[r²SCAN] tetragonal intermetallic HfRh₂Ga in I4/mmm, No. 139, substitutional Pt impurity at the Rh site, 1 in every 16 substituted: density of states within about 0.4 eV of the Fermi level = 0.287 states/eV per atom